Calculated properties

According to r²SCAN+rVV10 with HSE06 band edges, CaMg2N2(10-11) with a hexagonal BN(0001) overlayer, lattice match 3 has a valence band offset of BN with respect to CaMg2N2 of -1.96 eV and a conduction band offset of BN with respect to CaMg2N2 of 0.247 eV.
At the r²SCAN+rVV10 with HSE06 band edges level, Ca4Bi2O(001) with a KBr(100) overlayer shows a valence band offset of KBr with respect to Ca4Bi2O of -4.42 eV and a conduction band offset of KBr with respect to Ca4Bi2O of 0.173 eV.
At the r²SCAN+rVV10 with HSE06 band edges level, WS2(0001) with a hexagonal BN(0001) overlayer, lattice match 2 shows a valence band offset of BN with respect to WS2 of -0.897 eV and a conduction band offset of BN with respect to WS2 of 3.12 eV.
According to r²SCAN+rVV10 with HSE06 band edges, R-3m CdCl2(0001) on R-3 MgPSe3(0001) has a valence band offset of CdCl2 with respect to MgPSe3 of -2.23 eV and a conduction band offset of CdCl2 with respect to MgPSe3 of -0.374 eV.
According to r²SCAN+rVV10 with HSE06 band edges, AgBr(110) with a GaAs(110) overlayer, lattice match 2 has a valence band offset of GaAs with respect to AgBr of 1.17 eV and a conduction band offset of GaAs with respect to AgBr of 0.534 eV.
According to r²SCAN+rVV10 with HSE06 band edges, CuGaS2(110) with a NaI(110) overlayer has a valence band offset of NaI with respect to CuGaS2 of -1.35 eV and a conduction band offset of NaI with respect to CuGaS2 of 0.931 eV.
According to r²SCAN+rVV10 with HSE06 band edges, SrSb2O6(10-12) with a monoclinic HfZrO4(001) [ferroelectric hafnia (100)] overlayer has a valence band offset of HfZrO4 with respect to SrSb2O6 of 0.520 eV and a conduction band offset of HfZrO4 with respect to SrSb2O6 of 1.38 eV.
At the r²SCAN+rVV10 with HSE06 band edges level, Pnma SrHfO3(010) on P4mm BaTiO3(100) shows a valence band offset of SrHfO3 with respect to BaTiO3 of -0.433 eV and a conduction band offset of SrHfO3 with respect to BaTiO3 of 2.03 eV.
At the r²SCAN+rVV10 with HSE06 band edges level, Fm-3m RbF(100) on Pnma CaSnO3(010) shows a valence band offset of RbF with respect to CaSnO3 of -2.69 eV and a conduction band offset of RbF with respect to CaSnO3 of 0.839 eV.
According to r²SCAN+rVV10 with HSE06 band edges, InGaAs2(100) [zincblende (110)] with a ZnRh2O4(110) overlayer has a valence band offset of ZnRh2O4 with respect to InGaAs2 of -0.742 eV and a conduction band offset of ZnRh2O4 with respect to InGaAs2 of 1.63 eV.
At the r²SCAN+rVV10 with HSE06 band edges level, Ba3SiO5(001) with a KAlF4(001) overlayer shows a valence band offset of KAlF4 with respect to Ba3SiO5 of -5.04 eV and a conduction band offset of KAlF4 with respect to Ba3SiO5 of -0.285 eV.
According to r²SCAN+rVV10 with HSE06 band edges, P42/mnm SnO2(101) on R-3m Sr3V2O8(0001) has a valence band offset of SnO2 with respect to Sr3V2O8 of 0.985 eV and a conduction band offset of SnO2 with respect to Sr3V2O8 of -1.40 eV.
At the r²SCAN+rVV10 with HSE06 band edges level, Fm-3m NaBr(110) on R32 Ga7Te10(01-12) shows a valence band offset of NaBr with respect to Ga7Te10 of -2.55 eV and a conduction band offset of NaBr with respect to Ga7Te10 of 1.30 eV.
According to r²SCAN+rVV10 with HSE06 band edges, ZnAl2O4(100) with a BiOI(001) overlayer has a valence band offset of BiOI with respect to ZnAl2O4 of 1.37 eV and a conduction band offset of BiOI with respect to ZnAl2O4 of -2.65 eV.
According to r²SCAN+rVV10 with HSE06 band edges, HoN(100) with a BaTe(100) overlayer (remark: 4f levels left out) has a valence band offset of BaTe with respect to HoN of -0.348 eV and a conduction band offset of BaTe with respect to HoN of 0.866 eV.
At the r²SCAN+rVV10 with HSE06 band edges level, Ga2Se3(010) with a GaAs(110) overlayer shows a valence band offset of GaAs with respect to Ga2Se3 of 1.10 eV and a conduction band offset of GaAs with respect to Ga2Se3 of 0.348 eV.